Computed values

When oxygen-deficient antipolar Pbca Hf0.5Zr0.5O2 with cation fractions of 3.12% La and 3.12% Ga compensated by vacancies at 1.56% of the oxygen positions (fully relaxed Hf15Zr15LaGaO63 supercell, one special quasi-random structure) is calculated with r²SCAN+rVV10, the effective CN of La is 6.4, the mean La bond length is 2.423 Å, the effective CN of Hf is 6.7, the mean Hf bond length is 2.127 Å, the effective CN of Zr is 6.8 and the mean Zr bond length is 2.149 Å.
When an O atom (neighbours In at 2.06 Å (which has 4 O), In at 2.07 Å (5 O), In at 2.17 Å (5 O); 2.08 Å from the defect) at an O vacancy (charge +2; the missing O was bonded to 2 In and 1 Ga; nearest metals In at 2.3 Å, In at 2.4 Å, Ga at 2.6 Å, Zn at 3.4 Å and Ga at 3.5 Å) in amorphous In-Ga-Zn-O (In:Ga:Zn = 3:1:2) (broadening width 1 eV, energies corrected to reproduce the experimental peak in ZnO) is calculated with r²SCAN with half a core hole (remark: not checked against measurements; a learned potential made the glass), the O K-edge absorption cross section at the 1st of 3 peaks is 0.99 Mb, the cross section at the 2nd of 3 maxima in the O K-edge NEXAFS is 0.85 Mb and the O K-edge XANES peak cross-section (peak 3 of 3) is 0.62 Mb.
When Ca on Al's site at the I1 stacking fault on (0001) in AlN (P63mc) (charge -1) is calculated with PBEsol on r²SCAN geometries (remark: not checked against measurements), the dopant segregation energy at the site closest to the fault plane, taken from the side of the polar fault with the lower dopant energy, negative values meaning segregation is favored is 0.145 eV and the minimum segregation energy over sites near the planar fault, for the side of the polar fault on which the defect has the lower energy, negative if bound to the fault is 0.013 eV.
When the reaction O-[C4H13NSi]* + HfCl4 → O-HfCl3* + [C4H13NSi]Cl at a full inhibitor layer of bis(dimethylamino)dimethylsilane (bound by SiMe2(NMe2)2 + 2 H* → SiC4H13N* + C2H7N; 2.0 per nm²), less one molecule per cell, on model native oxide of W: a-WO3, 4.1 OH nm⁻² (lateral cell area 1.46 nm², under 10 Pa of gas) is calculated with transition-state theory on optB88-vdW//r²SCAN+rVV10 (remark: not checked against measurements; an upper limit; one patch of a glass that a learned potential made; the product isn't quite the equation's; with estimated vibrations), the log10 of the forward rate constant from the adsorbed state (s⁻¹) at 250 °C is -18.7.
We ran non-spin-polarized r²SCAN+rVV10//rev-vdW-DF2 on the reaction Ti(CH3)2(Cp)* → Ti(CH3)(Cp)* + CH3* on C49-TiSi2(021) (remark: the same calculation in rev-vdW-DF2 missed its lab check; these minima needn't be the lowest) and found that its Ea (forward, from the last local minimum before the TS) is 0.269 eV and its ETS − E(local minimum just after the TS) is 0.670 eV.
When the aqueous cleavage of the Si-N bond of Si(NHSiH3)2F-NHSiH3 (a cluster model of silicon nitride) by HF with H3PO4 (3 further explicit waters, etchant at 1 mol/L, its parts already together, associative path) is calculated with B3LYP-D4/C-PCM (remark: this method missed its lab check; ωB97M-V's Si-N barriers are far below those from measured etch rates), the Gibbs free energy at 25 °C of the upper point relative to the lower point (points taken from the ωB97M-V barrier) is 65.6 kJ/mol.
We ran HSE on Mg_Si in c-elemental silicon (spin state with total moment 3 μB for defect charge +1 and 2 μB for defect charge 0) (remark: the spin is unsure; such values missed their lab check) and found that its 0 K emission peak width (FWHM) for capture of a CBM electron by the +1 charge state is 0.14 eV.
When a single Cu adatom on Cu(100) with a 3:1 Cu:Zr mixed surface layer is calculated with transition-state theory on PBEsol with r²SCAN+rVV10's prefactor (remark: not checked against measurements; the adatom is metastable, as it's lower once it enters or rearranges the surface; the adatom is partly embedded, or the surface buckles under it; the added element's arrangement is assumed; the prefactor is assumed, and may be tenfold off), the exchange rate per path with a surface atom at 25 °C is 16000 s⁻¹, the exchange rate per path with a surface atom at 100 °C is 870000 s⁻¹, the exchange rate per path with a surface atom at 250 °C is 8.3e+07 s⁻¹ and the exchange rate per path with a surface atom at 400 °C is 1e+09 s⁻¹.
When the gas-phase protolysis SiH2Cl2 + (CH3)3CNH2 → SiHCl2NHC(CH3)3 + H2 is calculated with ωB97X-D3(BJ), the entropy of the singlet transition state relative to the separated reactants at 298 K and 1 bar is -175.7 J/(mol K) and the zero-point energy correction to the activation enthalpy from separated reactants (singlet pathway) is -7.0 kJ/mol.
When the aqueous equilibrium [ZrCl(H2O)7]³⁺ + Cl⁻ ⇌ [ZrCl2(H2O)6]²⁺ + H2O is calculated with PBE0-D3(BJ)/SMD//B3LYP-D4 with no outer waters (remark: the same calculation in ωB97M-V/SMD missed its lab check; the method's mean absolute error on like measurements is 8.8 log units), the base-10 logarithm of the binding constant K at 25 °C is 10.0.
We ran LAK ΔSCF on r²SCAN geometries on an O atom (of a hydroxyl; neighbours Zn at 1.92 Å (which has 4 O), Zn at 1.99 Å (5 O); H at 0.964 Å; 0.96 Å from the defect) at interstitial H (charge +1; as a hydroxyl; nearest metals Zn at 2.4 Å, Zn at 2.5 Å, Zn at 2.7 Å, Ga at 3.1 Å and Ga at 3.1 Å) in amorphous In-Ga-Zn-O (In:Ga:Zn = 1:2:1) (remark: a learned potential made the glass; without the cell's charged background, about 0.2 eV higher per unit of positive charge) and found that its O 1s BE shift vs. mean O BE of the defect-free film is 1.46 eV.
We ran r²SCAN+rVV10 on a 5-layer-thick MoS2 film stacked AbA-BcB-AbA-BaB-AbA (site letters run upward through the stack, cations lowercase and anions uppercase) (remark: not checked against measurements) and found that its difference in mean electrostatic potential at the atomic sites (layer 5 minus layer 4, counted from the bottom) is -7.4 mV and its interlayer electron transfer from layer 4 up to layer 5 is 0.07 ×10¹² cm⁻².
When a Hf atom (bonded to 4 O at 1.95 to 2.21 Å and 2 W at 2.87 to 3.38 Å; 2.7 Å into the amorphous HfO2 from the electrode's outer plane) in a stack of amorphous HfO2 sandwiched between two W(110) electrodes is calculated with r²SCAN (remark: one small model of the interface; the stack has a lower, rebuilt form), the ground-state Bader charge of Hf is 2.25 e and the occupancy gain of the atom carrying the core hole (states within about ±1 eV of EF) is 0.51.
When the reaction AlH2(N(CH3)3)* → AlH2* + N(CH3)3* on Mo(110) is calculated with optB88-vdW//rev-vdW-DF2 (remark: this method puts whole depositions too far uphill), the reaction energy with each species adsorbed separately is 0.42 eV.
We ran GGA-PBEsol on rutile-type TiO2 with 2 substitutional Al on the Ti sublattice and 1 vacancy on the O sublattice per 8-formula-unit cell (epitaxial (001) film at a biaxial strain of -1%, most stable of the arrangements tested, Cm phase) (remark: not checked against measurements) and found that its lowest Γ-point optical phonon frequency (23-atom cell, no LO-TO splitting) is 91 cm-1 and its maximum optical phonon frequency at Γ (23-atom cell, LO–TO splitting neglected) is 856 cm-1.
When W on Se's site beside a vacancy of Se in the same plane in free-standing monolayer 2H-WSe2 is calculated with r²SCAN+rVV10 (remark: such values missed their lab check), the transition level ε(0/1-) measured from the VBM is 1.41 eV, the transition level ε(0/1-) measured down from the CBM is 0.29 eV and the (0/-1) charge transition level relative to the vacuum level is -3.93 eV.
When gaseous Ru(CO)4(NMe3) is calculated with ωB97M-V//PBE0-D3(BJ), the multiplicity (2S + 1) of the ground state is 1.
We ran PBEsol on rescaled r²SCAN geometries on a substrate-free layer, 0.99 nm thick, parallel to the (110) plane of tetragonal copper dialuminide (I4/mcm) (9-layer slab, Al-terminated on both sides, outermost Al–Al interlayer spacing 1.35 Å before relaxation, ordered N adlayer on the top surface at 4.9 atoms/nm², transport along [1-1-1] at 300 K) (remark: not checked against measurements) and found that its Sharvin conductance per width GSh/W at a Fermi-level offset of -0.2 eV is 6.70 G₀/nm, its Sharvin conductance per width GSh/W at a Fermi-level offset of -0.1 eV is 6.56 G₀/nm, its Sharvin conductance per width GSh/W at a Fermi-level offset of +0.1 eV is 7.50 G₀/nm and its Sharvin conductance per width GSh/W at a Fermi-level offset of +0.2 eV is 7.70 G₀/nm.
When the gas-phase reaction SnEtCl3 → SnHCl3 + C2H4 is calculated with PBE0-D3(BJ) (remark: not checked against measurements), the enthalpy of activation at 298 K (one step) is 309.3 kJ/mol and the Δ‡S (one step, 298 K, 1 bar) is -18 J/(mol K).
When polar orthorhombic (Pca21) ZrO2 with Ca on 3.12% of the cation sites and Mo on 3.12% of the cation sites (stress-free, one quasi-random Zr30CaMoO64 cell, uniform polarization reversal with oxygen crossing the cation planes, through Pbcm) is calculated with r²SCAN+rVV10 (remark: this method missed its lab check; real films switch at far lower fields), the Ec,int from the path's maximum slope, forward direction is 14.0 MV/cm and the backward intrinsic coercive field (maximum-slope estimate from the switching path) is 14.4 MV/cm.
When the first transition state in the aqueous cleavage of the Si-N bond of Si(OSiH3)2(OH)-NHSiH3 (a cluster model of silicon oxynitride) by HF2⁻ (3 further explicit waters, etchant at 1 mol/L, associative path; at this point: Si-F forms) is calculated with ωB97M-V/SMD//B3LYP-D4, the Wiberg bond order (WBO) of the silicon–nitrogen bond to the leaving group is 0.67, the charge of the central Si in Knizia's intrinsic atomic orbital scheme is 1.86 e, the charge of the departing N atom in the intrinsic atomic orbital basis is -1.11 e and the Wiberg bond index of the forming Si–F bond is 0.17.
When an M-phase (P21/c) HfO2 (111) film with 3 layers of metal ions and vacuum on both sides (bare surfaces) is calculated with r²SCAN+rVV10 (remark: not checked against measurements), the ECoN in cation layer 1 from the surface (mean of both sides) is 5.5 and the ECoN in cation layer 2 from the surface (mean of both sides) is 6.7.
We ran HISS on Ir on Al's site in α-Al2O3 (R-3c) (net spin 1 μB at charge +1 and 0 μB at charge 0) (remark: this method missed its lab check) and found that its transition level ε(1+/0) measured from the VBM is 2.89 eV and its transition level ε(1+/0) measured down from the CBM is 6.56 eV.
We ran r²SCAN on Co at the (10-11)[1-210] symmetric tilt grain boundary in hcp Ru (1.52 solute atoms per nm²) (remark: this method missed its lab check) and found that its E_seg at the most stable site (reference: most stable site in bulk Ru, negative = bound) is -0.43 eV.